Relaxed structures from a DFT study of Al on Hf's site near the interface of monoclinic HfO2(001) on amorphous SiO2

They can include metastable forms and reference structures, such as a clean host or a free molecule. Learned potentials proposed many of the starting structures, and made any amorphous part.

A periodic cell (AlHf49O178Si39, charge -1), relaxed in HSE06:
267
Lattice="11.4649 0 0 0.1224 11.5557 0 0 0 26.6217" pbc="T T T"
O 0.494 3.995 0.02
O 0.91 6.581 0.016
O 10.47 1.782 0.092
O 7.925 8.871 0.147
O 3.401 11.204 0.07
O 6.125 4.143 0.267
O 2.933 8.212 0.367
O 2.772 2.227 0.5
O 9.622 5.278 0.536
O 0.685 9.197 0.495
O 7.439 0.249 0.634
Al 3.856 6.575 0.585
O 5.526 6.994 0.68
Hf 5.666 11.403 0.695
Hf 10.02 8.987 0.965
Hf 0.77 2.202 1.204
Hf 7.718 4.516 1.224
Hf 9.1 0.798 1.413
Hf 4.682 3.25 1.352
Hf 0.128 5.565 1.561
Hf 2.4 9.995 1.601
O 3.639 5.071 1.65
Hf 6.785 7.989 1.675
O 1.183 0.283 1.773
O 8.286 2.712 1.8
O 5.813 9.735 1.891
O 10.613 7.336 1.992
O 5.462 1.507 2.351
O 10.102 10.707 2.394
O 0.916 3.765 2.513
O 7.732 6.178 2.467
O 10.806 1.758 2.728
O 8.622 8.675 2.725
O 6.279 4.058 2.804
O 3.236 8.507 2.79
O 3.863 11.031 2.761
O 1.554 6.292 2.874
O 3.529 2.93 3.166
O 10.301 5.113 3.23
O 8.13 0.585 3.29
O 1.151 9.739 3.259
O 5.879 7.611 3.506
Hf 0.209 0.012 3.63
Hf 2.622 4.713 3.622
Hf 7.134 2.326 3.665
Hf 9.494 6.976 3.698
Hf 4.814 9.383 3.763
Hf 3.963 1.113 3.986
Hf 10.865 3.377 4.137
Hf 8.664 10.314 4.09
Hf 6.302 5.722 4.162
Hf 1.773 7.949 4.159
O 1.931 0.833 4.389
O 8.852 3.057 4.505
O 4.312 5.422 4.486
O 6.665 10.066 4.466
O 11.199 7.594 4.579
O 5.85 1.348 5.02
O 1.31 3.696 5.077
O 8.21 5.955 5.119
O 10.534 10.585 5.052
O 11.156 1.499 5.338
O 3.674 8.267 5.255
O 6.599 3.803 5.374
O 2.073 6.124 5.429
O 8.938 8.416 5.387
O 4.366 10.763 5.35
O 3.591 2.1 5.871
O 1.359 9.02 5.927
O 8.28 11.334 5.929
O 10.499 4.405 5.954
O 5.962 6.609 6.062
Hf 1.598 1.774 6.257
Hf 8.483 4.083 6.324
Hf 10.847 8.651 6.334
Hf 6.285 10.992 6.277
Hf 3.934 6.395 6.382
Hf 9.905 0.449 6.697
Hf 5.312 2.78 6.698
Hf 0.776 5.092 6.765
Hf 7.7 7.374 6.783
Hf 3.113 9.684 6.758
O 2.14 11.487 7.042
O 8.972 2.265 7.133
O 6.711 9.15 7.11
O 4.375 4.558 7.152
O 11.316 6.883 7.238
O 10.877 10.312 7.649
O 6.206 1.083 7.652
O 1.651 3.385 7.702
O 8.574 5.682 7.769
O 4.001 7.98 7.816
O 4.789 10.545 7.936
O 0.102 1.321 7.952
O 7.023 3.654 7.987
O 2.451 5.941 8.045
O 9.359 8.219 8.044
O 8.825 0.108 8.52
O 4.27 2.447 8.526
O 2.006 9.33 8.518
O 11.158 4.731 8.615
O 6.67 7.058 8.691
Hf 7.913 1.898 8.888
Hf 5.674 8.829 8.94
Hf 1.087 11.144 8.865
Hf 3.326 4.231 8.961
Hf 10.239 6.534 9.059
Hf 4.707 0.622 9.274
Hf 0.161 2.92 9.361
Hf 7.108 5.226 9.421
Hf 9.384 9.864 9.351
Hf 2.498 7.577 9.454
O 2.711 0.276 9.668
O 7.402 9.553 9.74
O 9.64 2.463 9.87
O 5.102 4.914 9.865
O 0.532 7.127 9.927
O 6.589 0.862 10.249
O 11.258 10.156 10.205
O 2.021 3.201 10.302
O 8.963 5.395 10.397
O 4.433 7.757 10.413
O 7.338 3.312 10.527
O 5.144 10.247 10.517
O 0.47 1.014 10.554
O 2.838 5.619 10.636
O 9.7 7.922 10.751
O 4.322 1.645 11.063
O 2.114 8.851 11.117
O 8.975 10.972 11.143
O 11.256 3.897 11.252
Hf 2.33 1.225 11.516
O 6.724 6.142 11.535
Hf 9.221 3.651 11.577
Hf 4.721 5.944 11.62
Hf 7.07 10.47 11.602
Hf 0.12 8.262 11.714
Hf 6.135 2.216 11.785
Hf 10.762 11.546 11.831
Hf 3.856 9.481 11.899
Hf 1.56 4.607 12.022
O 3.025 11.159 12.349
Hf 8.424 7.05 12.391
O 7.539 8.779 12.394
O 5.018 3.868 12.493
O 1.471 6.883 12.575
O 11.019 9.851 12.718
O 9.639 1.66 12.801
O 2.545 2.904 12.843
O 7.203 0.688 12.877
O 7.619 3.087 13.036
O 4.008 7.73 13.012
O 9.359 4.953 13.095
O 5.46 10.517 13.089
O 0.679 0.652 13.175
O 10.499 7.078 13.194
O 3.299 5.401 13.269
Si 4 3.119 13.537
O 4.781 1.61 13.598
Si 8.249 1.72 13.638
Si 2.725 6.889 13.588
O 0.486 4.787 13.655
Si 10.598 5.585 13.945
Si 5.031 0.065 14.229
O 1.601 9.814 14.278
O 8.105 6.944 14.385
Si 0.814 11.268 14.477
O 3.898 3.515 15.056
O 2.314 7.396 15.072
O 10.786 10.995 15.102
O 3.921 11.069 15.075
O 8.194 1.692 15.264
O 6.134 0.255 15.384
Si 1.625 8.787 15.542
O 10.429 5.364 15.55
O 8.972 9.1 15.65
O 1.504 0.393 15.729
Si 8.249 7.639 15.809
O 11.55 8.62 15.974
Si 10.378 9.75 16.064
Si 6.893 1.385 16.231
Si 2.899 11.121 16.304
O 5.998 2.734 16.452
Si 4.603 3.576 16.492
O 6.786 7.801 16.456
O 2.472 9.588 16.679
O 4.762 5.152 16.784
O 9.052 6.853 17.009
Si 10.282 5.815 17.093
O 3.527 2.957 17.513
O 3.407 0.313 17.575
O 0.179 6.534 17.589
O 10.32 10.28 17.574
O 7.228 0.761 17.685
O 4.591 7.697 17.691
Si 6.108 8.289 17.818
O 6.37 9.872 17.88
Si 4.214 6.137 17.952
O 10.047 4.656 18.248
O 2.639 5.99 18.176
Si 3.091 1.682 18.385
O 1.524 1.709 18.738
Si 7.069 11.069 18.711
Si 1.213 6.367 18.809
Si 10.108 10.578 19.132
O 6.666 7.676 19.224
O 5.011 5.628 19.258
O 8.503 10.693 19.381
O 10.768 0.381 19.492
O 1.33 7.728 19.647
O 4.017 1.721 19.688
Si 10.726 4.376 19.73
O 0.659 5.192 19.769
Si 0.417 1.468 19.9
O 5.976 11.37 19.856
O 11.054 2.836 20.044
O 10.776 9.402 20.031
Si 6.152 6.407 20.084
O 7.392 5.433 20.36
O 1.857 10.123 20.491
Si 0.77 8.914 20.565
Si 4.861 0.777 20.68
O 9.795 4.856 20.965
O 1.225 0.993 21.242
O 5.894 1.699 21.492
O 5.444 6.793 21.495
Si 8.329 4.999 21.604
Si 2.246 11.231 21.622
O 3.848 11.546 21.557
O 5.253 4.165 21.981
O 0.669 8.448 22.114
O 7.768 3.571 22.191
Si 6.266 2.971 22.391
Si 5.01 5.658 22.57
O 8.26 6.171 22.737
O 3.496 5.731 23.046
O 1.796 10.596 23.059
Si 0.875 9.293 23.487
O 6.03 2.416 23.899
O 5.95 5.816 23.872
Si 7.349 6.574 24.043
O 10.885 9.738 24.005
O 10.147 0.617 24.308
O 1.623 4.608 24.287
O 7.077 8.134 24.307
O 11.171 2.929 24.399
Si 3.137 5.083 24.5
O 8.341 10.316 24.482
O 3.518 1.32 24.592
O 10.622 5.432 24.735
O 1.539 8.419 24.667
Si 9.863 10.68 24.806
Si 4.765 2.355 24.888
O 4.064 3.797 24.864
Si 0.267 4.309 25.048
Si 11.069 1.559 25.198
O 8.096 5.965 25.346
Si 7.284 9.401 25.32
O 3.362 6.127 25.634
O 1.107 1.033 25.662
O 5.968 10.231 25.702
Si 9.655 6.184 25.785
Si 2.737 1.001 25.986
O 10.024 7.717 25.979
Si 1.481 8.024 26.249
O 5.178 1.806 26.369
O 10.017 10.716 26.418

A periodic cell (AlHf49O178Si39, charge +1), relaxed in HSE06:
267
Lattice="11.4649 0 0 0.1224 11.5557 0 0 0 26.6217" pbc="T T T"
O 8.135 8.692 0.049
O 10.519 1.742 0.084
O 3.473 11.183 0.075
O 6.165 4.147 0.295
O 2.844 8.169 0.384
O 0.674 9.261 0.436
O 2.791 2.204 0.535
O 9.611 5.136 0.46
O 7.469 0.222 0.637
O 5.452 7.039 0.605
Al 3.798 6.552 0.668
Hf 5.69 11.383 0.751
Hf 10.043 9.076 1.096
Hf 0.799 2.153 1.214
Hf 7.729 4.455 1.287
Hf 9.107 0.8 1.429
Hf 4.71 3.221 1.389
Hf 0.067 5.488 1.623
Hf 6.785 7.94 1.617
Hf 2.432 10.004 1.638
O 3.7 5.049 1.708
O 1.229 0.271 1.807
O 8.312 2.66 1.826
O 10.582 7.294 1.925
O 5.907 9.711 1.918
O 5.484 1.475 2.372
O 7.746 6.17 2.422
O 10.13 10.673 2.384
O 0.9 3.735 2.505
O 10.828 1.709 2.732
O 1.559 6.272 2.745
O 8.626 8.669 2.722
O 3.915 10.991 2.747
O 6.304 4.012 2.831
O 3.258 8.475 2.768
O 3.536 2.902 3.179
O 10.288 5.072 3.168
O 1.147 9.705 3.226
O 8.153 0.547 3.296
O 5.888 7.561 3.441
Hf 2.633 4.686 3.626
Hf 0.234 -0.001 3.675
Hf 7.148 2.284 3.716
Hf 9.47 6.973 3.711
Hf 4.848 9.342 3.776
Hf 3.98 1.08 4.02
Hf 8.648 10.292 4.139
Hf 10.876 3.321 4.172
Hf 6.299 5.695 4.177
Hf 1.785 7.924 4.152
O 1.953 0.785 4.403
O 8.869 3.024 4.509
O 4.317 5.383 4.486
O 11.203 7.566 4.528
O 6.671 10.014 4.498
O 5.863 1.316 5.034
O 10.54 10.573 5.046
O 1.323 3.668 5.064
O 8.217 5.937 5.086
O 3.682 8.243 5.236
O 11.175 1.484 5.336
O 4.377 10.741 5.34
O 6.618 3.776 5.382
O 2.071 6.104 5.365
O 8.952 8.39 5.369
O 3.605 2.073 5.874
O 10.503 4.399 5.922
O 1.365 9.001 5.884
O 8.279 11.31 5.94
O 5.961 6.598 6.038
Hf 1.616 1.751 6.29
Hf 8.488 4.059 6.347
Hf 10.856 8.629 6.335
Hf 6.276 10.968 6.316
Hf 3.93 6.374 6.386
Hf 9.909 0.429 6.727
Hf 5.321 2.766 6.729
Hf 0.78 5.074 6.771
Hf 7.698 7.359 6.799
Hf 3.115 9.662 6.764
O 2.149 11.463 7.04
O 8.983 2.25 7.136
O 4.384 4.546 7.147
O 6.715 9.13 7.113
O 11.324 6.866 7.211
O 10.881 10.281 7.636
O 6.205 1.059 7.662
O 1.655 3.363 7.692
O 8.572 5.662 7.747
O 4.001 7.957 7.8
O 0.109 1.296 7.946
O 4.784 10.523 7.933
O 7.027 3.627 7.99
O 2.445 5.921 8.011
O 9.36 8.197 8.023
O 8.834 0.091 8.519
O 4.267 2.435 8.528
O 1.996 9.305 8.492
O 11.157 4.713 8.587
O 6.673 7.042 8.675
Hf 7.914 1.879 8.911
Hf 1.09 11.123 8.88
Hf 3.326 4.22 8.97
Hf 5.67 8.811 8.956
Hf 10.236 6.518 9.061
Hf 4.698 0.607 9.296
Hf 0.157 2.905 9.373
Hf 7.102 5.212 9.437
Hf 9.378 9.833 9.366
Hf 2.493 7.562 9.463
O 2.705 0.263 9.669
O 7.392 9.549 9.731
O 9.639 2.446 9.868
O 5.096 4.9 9.859
O 0.526 7.109 9.912
O 11.257 10.147 10.199
O 6.585 0.858 10.254
O 2.02 3.196 10.296
O 8.97 5.377 10.368
O 4.434 7.748 10.401
O 0.467 1.007 10.547
O 7.339 3.301 10.531
O 5.137 10.243 10.514
O 2.834 5.619 10.619
O 9.692 7.927 10.718
O 4.315 1.634 11.066
O 2.113 8.845 11.095
O 8.969 10.965 11.133
O 11.251 3.887 11.24
Hf 2.317 1.226 11.535
O 6.722 6.128 11.508
Hf 9.216 3.638 11.587
Hf 4.713 5.936 11.624
Hf 7.06 10.479 11.607
Hf 0.109 8.264 11.706
Hf 6.127 2.215 11.8
Hf 10.753 11.55 11.832
Hf 3.852 9.481 11.905
Hf 1.551 4.609 12.026
O 3.011 11.152 12.343
Hf 8.399 7.052 12.404
O 7.515 8.779 12.376
O 5.008 3.873 12.479
O 1.457 6.882 12.559
O 11.007 9.848 12.702
O 9.631 1.669 12.791
O 2.541 2.91 12.85
O 7.203 0.69 12.877
O 7.612 3.087 13.041
O 4 7.718 12.996
O 9.337 4.972 13.072
O 5.448 10.534 13.084
O 0.678 0.66 13.158
O 10.473 7.092 13.174
O 3.28 5.401 13.254
Si 3.998 3.136 13.545
O 4.77 1.622 13.604
Si 8.246 1.721 13.646
O 0.459 4.793 13.638
Si 2.71 6.892 13.58
Si 10.577 5.6 13.928
Si 5.022 0.073 14.24
O 1.591 9.827 14.261
O 8.038 6.954 14.373
Si 0.809 11.283 14.471
O 3.937 3.583 15.049
O 2.294 7.406 15.055
O 10.772 11.013 15.071
O 3.914 11.066 15.076
O 8.197 1.692 15.267
O 6.129 0.27 15.385
O 10.393 5.398 15.523
Si 1.601 8.797 15.525
O 8.944 9.111 15.585
O 1.499 0.406 15.718
Si 8.191 7.672 15.791
O 11.52 8.632 15.933
Si 10.345 9.76 16.019
Si 6.892 1.397 16.236
Si 2.884 11.122 16.301
O 6.006 2.75 16.452
Si 4.618 3.599 16.5
O 6.741 7.874 16.453
O 2.439 9.594 16.67
O 4.792 5.159 16.857
O 8.985 6.873 16.982
Si 10.222 5.848 17.061
O 3.515 2.957 17.475
O 10.261 10.278 17.531
O 3.387 0.311 17.576
O 0.099 6.587 17.576
O 7.217 0.776 17.69
O 4.533 7.72 17.664
Si 6.038 8.332 17.814
O 6.285 9.917 17.907
Si 4.149 6.167 17.954
O 2.564 5.995 18.082
O 9.994 4.667 18.187
Si 3.058 1.697 18.351
O 1.482 1.735 18.668
Si 7.033 11.096 18.72
Si 1.162 6.382 18.761
Si 10.066 10.582 19.087
O 6.57 7.72 19.236
O 4.84 5.729 19.347
O 10.732 0.386 19.434
O 8.468 10.685 19.372
O 1.329 7.735 19.612
O 3.958 1.75 19.675
Si 10.674 4.386 19.658
O 0.602 5.212 19.725
Si 0.369 1.491 19.818
O 5.973 11.444 19.886
O 10.996 2.849 19.976
O 10.754 9.41 19.984
Si 6.045 6.469 20.108
O 7.274 5.461 20.328
O 1.831 10.149 20.445
Si 0.753 8.932 20.496
Si 4.809 0.825 20.674
O 9.719 4.856 20.882
O 1.181 1.04 21.167
O 3.674 0.022 21.545
O 5.782 1.77 21.534
Si 8.266 5.028 21.518
O 5.423 6.847 21.574
Si 2.194 11.287 21.551
O 5.113 4.226 22.076
O 0.655 8.471 22.06
O 7.672 3.645 22.171
Si 6.178 3.045 22.405
O 8.286 6.228 22.642
Si 4.999 5.73 22.665
O 1.69 10.69 22.999
O 3.557 5.931 23.315
Si 0.858 9.342 23.398
O 6.013 2.515 23.937
O 6.041 5.809 23.904
Si 7.396 6.647 23.93
O 10.864 9.609 24.047
O 1.662 4.517 24.174
O 7.075 8.187 24.216
O 10.224 0.53 24.295
O 11.315 2.765 24.373
O 8.344 10.328 24.481
O 3.528 1.407 24.623
Si 3.086 5.101 24.623
O 10.606 5.186 24.598
O 1.648 8.535 24.576
Si 9.874 10.63 24.797
Si 4.78 2.429 24.949
Si 0.343 4.165 24.974
O 4.091 3.895 25.055
Si 11.147 1.435 25.212
O 8.208 6.165 25.26
Si 7.34 9.361 25.312
O 1.163 0.924 25.725
Si 9.705 5.916 25.677
O 6.036 10.118 25.823
O 2.892 6.036 25.889
Si 2.797 0.987 26.011
O 10.552 7.38 25.97
Si 1.493 8.19 26.129
O 0.408 6.836 26.281
O 5.202 1.808 26.404
O 10.014 10.664 26.411
O 0.56 4.054 26.602

A periodic cell (AlHf49O178Si39, net moment 1 μB), relaxed in HSE06:
267
Lattice="11.4649 0 0 0.1224 11.5557 0 0 0 26.6217" pbc="T T T"
O 0.532 4.028 -0.002
O 10.488 1.765 0.091
O 8.037 8.765 0.09
O 3.423 11.185 0.066
O 6.133 4.146 0.275
O 2.85 8.159 0.383
O 2.78 2.211 0.508
O 9.619 5.213 0.508
O 0.664 9.24 0.48
O 7.447 0.225 0.64
Al 3.825 6.56 0.622
O 5.484 7.026 0.628
Hf 5.668 11.39 0.726
Hf 10.024 9.043 1.048
Hf 0.782 2.183 1.203
Hf 7.718 4.485 1.245
Hf 9.097 0.8 1.417
Hf 4.691 3.231 1.364
Hf 0.087 5.533 1.59
Hf 6.782 7.958 1.644
Hf 2.406 9.994 1.612
O 3.668 5.059 1.683
O 1.203 0.28 1.786
O 8.292 2.686 1.804
O 5.867 9.72 1.903
O 10.588 7.323 1.972
O 5.471 1.492 2.357
O 7.733 6.171 2.441
O 10.113 10.688 2.382
O 0.902 3.756 2.503
O 10.815 1.736 2.727
O 8.615 8.675 2.726
O 3.893 11.013 2.74
O 6.289 4.035 2.811
O 1.557 6.288 2.796
O 3.245 8.496 2.776
O 3.525 2.914 3.166
O 10.294 5.098 3.196
O 1.147 9.725 3.243
O 8.143 0.57 3.293
O 5.878 7.583 3.468
Hf 0.221 0.01 3.649
Hf 2.625 4.702 3.616
Hf 7.138 2.307 3.686
Hf 9.479 6.976 3.708
Hf 4.829 9.364 3.764
Hf 3.969 1.096 3.997
Hf 10.868 3.352 4.149
Hf 8.652 10.306 4.114
Hf 6.297 5.706 4.166
Hf 1.777 7.938 4.151
O 1.941 0.808 4.392
O 8.857 3.045 4.5
O 4.312 5.4 4.482
O 6.665 10.04 4.48
O 11.2 7.579 4.554
O 5.854 1.332 5.021
O 10.534 10.581 5.044
O 1.313 3.682 5.065
O 8.209 5.946 5.101
O 3.676 8.255 5.24
O 11.164 1.493 5.332
O 4.368 10.752 5.339
O 6.606 3.789 5.373
O 2.069 6.114 5.388
O 8.943 8.403 5.376
O 3.596 2.086 5.867
O 10.498 4.404 5.934
O 1.36 9.009 5.903
O 8.276 11.321 5.933
O 5.958 6.604 6.046
Hf 1.605 1.763 6.269
Hf 8.483 4.071 6.332
Hf 10.85 8.639 6.333
Hf 6.276 10.98 6.294
Hf 3.929 6.384 6.378
Hf 9.906 0.439 6.708
Hf 5.313 2.772 6.709
Hf 0.776 5.083 6.762
Hf 7.695 7.366 6.788
Hf 3.112 9.673 6.756
O 2.142 11.475 7.036
O 8.975 2.257 7.129
O 4.377 4.551 7.145
O 6.71 9.14 7.107
O 11.318 6.874 7.221
O 10.877 10.297 7.638
O 6.203 1.071 7.652
O 1.651 3.374 7.691
O 8.571 5.671 7.755
O 3.999 7.968 7.803
O 0.104 1.308 7.944
O 4.784 10.534 7.929
O 7.023 3.64 7.984
O 2.445 5.931 8.021
O 9.358 8.207 8.03
O 8.828 0.1 8.515
O 4.266 2.441 8.522
O 1.999 9.318 8.501
O 11.155 4.721 8.596
O 6.669 7.049 8.679
Hf 7.911 1.888 8.895
Hf 5.669 8.819 8.944
Hf 1.086 11.133 8.868
Hf 3.324 4.225 8.96
Hf 10.236 6.525 9.056
Hf 4.7 0.614 9.28
Hf 0.157 2.912 9.363
Hf 7.103 5.218 9.426
Hf 9.379 9.848 9.354
Hf 2.494 7.569 9.454
O 2.706 0.269 9.664
O 7.395 9.55 9.731
O 9.638 2.454 9.864
O 5.097 4.906 9.857
O 0.527 7.117 9.915
O 6.585 0.859 10.246
O 11.256 10.151 10.197
O 2.019 3.198 10.294
O 8.965 5.385 10.38
O 4.432 7.752 10.402
O 0.467 1.01 10.547
O 7.337 3.305 10.525
O 5.138 10.244 10.511
O 2.834 5.619 10.621
O 9.694 7.923 10.731
O 4.316 1.638 11.06
O 2.111 8.846 11.101
O 8.97 10.967 11.134
O 11.251 3.891 11.241
Hf 2.322 1.224 11.521
O 6.721 6.133 11.517
Hf 9.217 3.643 11.578
Hf 4.715 5.938 11.617
Hf 7.063 10.472 11.6
Hf 0.113 8.261 11.706
Hf 6.129 2.214 11.788
Hf 10.756 11.546 11.827
Hf 3.852 9.479 11.897
Hf 1.554 4.607 12.019
O 3.015 11.153 12.341
Hf 8.411 7.049 12.393
O 7.526 8.777 12.381
O 5.011 3.868 12.48
O 1.462 6.879 12.562
O 11.01 9.847 12.705
O 9.633 1.663 12.791
O 2.542 2.905 12.842
O 7.201 0.686 12.872
O 7.613 3.085 13.035
O 4.002 7.721 12.999
O 9.347 4.959 13.081
O 5.451 10.522 13.081
O 0.676 0.653 13.163
O 10.485 7.082 13.179
O 3.288 5.398 13.255
Si 3.998 3.125 13.536
O 4.774 1.613 13.597
Si 8.246 1.718 13.637
O 0.471 4.787 13.642
Si 2.716 6.887 13.579
Si 10.587 5.59 13.934
Si 5.024 0.066 14.23
O 1.593 9.816 14.264
O 8.073 6.947 14.374
Si 0.809 11.271 14.47
O 3.92 3.55 15.047
O 2.301 7.396 15.058
O 10.777 11 15.083
O 3.915 11.065 15.071
O 8.193 1.688 15.26
O 6.13 0.256 15.379
O 10.413 5.379 15.534
Si 1.61 8.787 15.529
O 8.954 9.103 15.618
O 1.498 0.394 15.72
Si 8.219 7.651 15.797
O 11.532 8.621 15.949
Si 10.36 9.752 16.04
Si 6.892 1.384 16.229
Si 2.889 11.116 16.298
O 5.999 2.733 16.449
Si 4.609 3.581 16.492
O 6.762 7.825 16.451
O 2.454 9.585 16.669
O 4.779 5.148 16.822
O 9.02 6.86 16.993
Si 10.254 5.829 17.076
O 3.516 2.949 17.486
O 3.394 0.304 17.572
O 0.141 6.556 17.582
O 10.293 10.275 17.551
O 7.223 0.759 17.682
O 4.563 7.701 17.68
Si 6.075 8.3 17.814
O 6.331 9.883 17.888
Si 4.183 6.144 17.956
O 2.603 5.985 18.13
O 10.02 4.66 18.218
Si 3.072 1.683 18.363
O 1.501 1.716 18.701
Si 7.052 11.074 18.71
Si 1.189 6.37 18.785
Si 10.088 10.574 19.108
O 6.623 7.687 19.227
O 4.928 5.669 19.306
O 8.486 10.682 19.373
O 10.749 0.378 19.464
O 1.331 7.727 19.631
O 3.988 1.731 19.674
Si 10.7 4.378 19.695
O 0.631 5.198 19.747
Si 0.392 1.475 19.858
O 5.971 11.397 19.862
O 11.024 2.838 20.006
O 10.765 9.399 20.005
Si 6.104 6.429 20.097
O 7.339 5.438 20.348
Si 0.762 8.918 20.531
O 1.843 10.133 20.465
Si 4.835 0.794 20.669
O 9.761 4.853 20.928
O 1.203 1.014 21.203
O 3.7 0.002 21.546
O 5.842 1.726 21.501
O 5.44 6.812 21.536
Si 8.301 5.001 21.567
Si 2.22 11.255 21.585
O 5.197 4.186 22.027
O 0.664 8.458 22.087
O 7.729 3.59 22.179
Si 6.229 2.993 22.394
Si 5.004 5.685 22.614
O 8.265 6.178 22.705
O 1.745 10.641 23.028
O 3.514 5.815 23.157
Si 0.861 9.32 23.442
O 6.027 2.44 23.91
O 5.976 5.811 23.9
Si 7.365 6.592 24.001
O 10.861 9.688 24.005
O 1.624 4.541 24.212
O 10.166 0.583 24.303
O 7.082 8.148 24.263
O 11.203 2.861 24.39
Si 3.101 5.066 24.54
O 8.331 10.32 24.479
O 3.524 1.34 24.601
O 1.571 8.485 24.634
O 10.602 5.329 24.669
Si 9.858 10.659 24.796
Si 4.774 2.371 24.905
O 4.077 3.822 24.923
Si 0.287 4.247 25.008
Si 11.092 1.506 25.202
O 8.132 6.041 25.324
Si 7.307 9.374 25.312
O 1.124 0.991 25.682
Si 9.685 6.073 25.747
O 3.115 6.043 25.766
O 5.996 10.163 25.77
Si 2.757 0.987 25.99
O 10.193 7.618 25.969
Si 1.436 8.093 26.196
O 5.189 1.799 26.381
O 10.005 10.688 26.409
O 0.634 6.686 26.469
